## 4H-CSi, hafnium-on-carbon substitution, 4H structure, 1×10²⁰ neutral defects per cm³, hafnium relaxed away from the hexagonal carbon site, resembling an interstitial-vacancy complex
r²SCAN + T-matrix and Boltzmann transport results
remark: this method missed its lab check
κL (⊥ c, 300 K): 100 W/m-K
lattice thermal conductivity along the c axis at 300 K: 95.1 W/m-K

## wurtzite AlN [P63mc], Ag on Al's site, charge -2, no free-carrier scattering, averaged over directions
PBEsol (partly with r²SCAN force constants) + T-matrix and Boltzmann transport results
remark: the same calculation in r2SCAN missed its lab check on dopants that give free carriers; the defect's scattering is probably a little low; from a small supercell, whose images affect the defect strongly
lattice thermal conductivity at 300 K for a defect concentration of 1 × 10¹⁷ cm⁻³: 310 W/m-K
300 K lattice thermal conductivity at a defect density of 1E18 cm-3: 296 W/m-K
lattice heat conductivity for 1 × 10¹⁹ defects per cubic centimeter at 300 K: 238 W/m-K
300 K lattice thermal conductivity at a defect density of 1E20 cm-3: 107 W/m-K
κ_lat(300 K) at a defect concentration of 1×10²¹ cm⁻³: 28.6 W/m-K

## C [Fd-3m], interstitial F, neutral, 1 unpaired electron, 1e20 defects/cm³
r²SCAN + T-matrix and Boltzmann transport results
remark: this method missed its lab check; leaves out scattering by the defect's spin or reorientation; rough, as an atom is too loosely held to be harmonic
lattice thermal conductivity κL at 300 K for a boundary mean free path of 20 nm: 67.1 W/m-K
lattice thermal conductivity κL at 300 K for a boundary mean free path of 100 nm: 210 W/m-K
lattice thermal conductivity κL at 300 K for a boundary mean free path of 1000 nm: 524 W/m-K

## beta-Ga2O3, copper-on-gallium substitution, octahedral Ga site, neutral charge state, 2 unpaired electrons, defect concentration 1 × 10²⁰ cm⁻³, directionally averaged
PBEsol (partly with r²SCAN force constants) + T-matrix and Boltzmann transport results
remark: the same calculation in r2SCAN missed its lab check; leaves out scattering by the defect's spin or reorientation
lattice thermal conductivity κL at 300 K for a boundary mean free path of 20 nm: 5.65 W/m-K
lattice thermal conductivity κL at 300 K for a boundary mean free path of 100 nm: 9.19 W/m-K
lattice thermal conductivity κL at 300 K for a boundary mean free path of 1000 nm: 13.8 W/m-K